Compound, Case, Method, Remark, Result
the gas-phase dissociative electron attachment e⁻ + Te(CF3)2 → Te(CF3)⁻ + CF3, -, B2GP-PLYP-D3(BJ)//ωB97X-D3(BJ), not checked against measurements, thermochemical threshold energy at 0 K -0.50 eV
Al(CH3)2F adsorbed on Al-terminated RuAl(100) precovered with 13.0 F per nm², 1.07 nm² cell, rev-vdW-DF2, "the layer rearranges into a higher form than its reference, and a lower one may exist; an adsorbed state may be short-lived", net Bader charge on the adsorbate -0.13 e; work function change on adsorption -1.10 eV; highest harmonic wavenumber of the adsorbate 3062 cm-1
Na2Si2O5 in the amorphous state, "reaction Si-O + H2O → Si-OH + H-O of one molecule with one Si-O bond, attack on the Si of one SiO4 unit, at a 1.67 Å bond selected for a low-lying product, leaving O shared by 2 Si and 1 Na at 92° and 150° to that bond", r2SCAN+rVV10, a learned potential made the glass; other bonds change too, zero-point correction to the energy of the molecule beside the bond before it reacts (relative to the free gas and the empty glass) 0.14 eV; zero-point correction to the reaction energy (from the free gas and the empty glass) 0.12 eV
outward diffusion of F at the Mo(110) surface, "1.8 F atoms/nm², from its most stable site 2.15 to 4.3 Å deep to that on the surface", rev-vdW-DF2, not checked against measurements, overall barrier (without zero-point energy) 0.84 eV; zero-point correction to the barrier -0.02 eV; rate prefactor (300 °C) 6.9e+12 s⁻¹
the reaction CH2CHCH2O* + O* → CH2CHCHO* + OH* on Rh(111), -, harmonic transition-state theory on r2SCAN+rVV10//rev-vdW-DF2, the same calculation in rev-vdW-DF2 missed its lab check on barriers; the slab's lower magnetic state isn't used, "log10 of the forward rate constant in s⁻¹ (200 °C, per site at unit coverages) 1.8; log10 of the forward rate constant in s⁻¹ (300 °C, per site at unit coverages) 3.8; log10 of the forward rate constant in s⁻¹ (400 °C, per site at unit coverages) 5.2; log10 of the backward rate constant in s⁻¹ (300 °C, per site at unit coverages) -0.9"
amorphous In-Ga mixed oxide with a molar In-to-Ga ratio of 3:1, "O atom (bonded to 2 In and 1 Ga; to 3 In and 1 Ga without the defect; 3.71 Å from the defect) at interstitial H (charge +1; as a hydroxyl; nearest metals In at 2.4 Å, Ga at 2.6 Å, In at 2.7 Å, In at 2.9 Å and Ga at 3.2 Å)", LAK on r2SCAN geometries, such values missed their lab check; a learned potential made the glass, quadrupole coupling C_Q of ¹⁷O 3.20 MHz
SiH2OCH(CH2N(CH3)2)(CH3) adsorbed on Ni/Si-terminated NiSi(010) (axes b < a < c), -, optB88-vdW//rev-vdW-DF2, the same calculation in rev-vdW-DF2 missed its lab check, "formation energy (against CH4(g), NH3(g), H2O(g), SiH4(g) and H2(g)) 1.90 eV"
the second intermediate in the aqueous cleavage of the Si-Ge bond of Si(OH)3-GeH3 (a cluster model of SiGe) by HF2⁻, "3 further explicit waters, etchant at 1 mol/L, associative path; at this point: with the bond broken and a new group on the center", ωB97M-V/SMD//B3LYP-D4, -, intrinsic atomic orbital charge on the central Si 1.99 e; intrinsic atomic orbital charge on the leaving Ge -0.33 e; Si-F Wiberg bond order (new bond) 0.62